Simulation summary

With one-shot HSE06 on r2SCAN+rVV10 orbitals and geometries, we obtain for a free-standing (101) slab of nonpolar orthorhombic (Pbcn) HfO2 with 8 cation layers (H2O adsorbed on both surfaces at 2 per 41 Å² each, indexed to lattice parameters 4.9, 5.7 and 5.2 Å) (remark: not checked against measurements; sensitive to the arrangement of H; the k-mesh can miss a band edge) a χ (bulk CBM, two-surface average) of 1.25 eV.

Calculations on a freestanding anatase-phase (I41/amd) TiO2 nanosheet with (101) faces and 4 cation layers (2×1 surface cell, 1 × (3 oxygen atoms replaced by 2 nitrogen atoms) on each face per 39 Å² cell) with HSE06 on r2SCAN+rVV10 geometries (remark: not checked against measurements; the k-mesh can miss a band edge) yield a χ (bulk CBM, two-surface average) of 3.79 eV.